Simulation summary

1. In2GaAlAs4 (I-42m, no. 121): DFT (LDA) cell volume per atom 25.1 Å^3/atom
2. CClF3 (CFC-13) (Cmc2_1, no. 36), 8 GPa: r2SCAN+D3(BJ) cell volume per atom 11.6 Å^3/atom
3. TiTaMnNi (F-43m, no. 216), ε_biax = -0.5% in the (001) plane: r2SCAN+SOC cell volume per atom 13.6 Å^3/atom
4. HfSn4Se9Te (P3m1): r2SCAN+rVV10 cell volume per atom 26.7 Å^3/atom